[r2SCAN+rVV10] PuIBrCl (space group Imm2): intralayer hole effective mass = 7.0 m_0, m_dh* = 7.1 m_0, VB effective density of states at 300 K = 4.7e+20 cm^-3, valence-band separation E_v1 − E_v2 within the VBM spin channel = 0.09 eV, energy distance to the opposite-spin VBM = 1.32 eV
[r2SCAN+rVV10] Br5PuSn (space group P21/m, No. 11): intralayer hole effective mass = 32 m_0, m_dh* = 6.7 m_0, VB effective density of states at 300 K = 4.4e+20 cm^-3, valence-band separation E_v1 − E_v2 within the VBM spin channel = 0.00 eV, energy distance to the opposite-spin VBM = 0.69 eV
[r2SCAN+U+rVV10] F4Ni (space group C2/m, No. 12): intralayer hole effective mass = 5.4 m_0, m_dh* = 13 m_0, VB effective density of states at 300 K = 1.1e+21 cm^-3, valence-band separation E_v1 − E_v2 within the VBM spin channel = 0.00 eV, energy distance to the opposite-spin VBM = 0.00 eV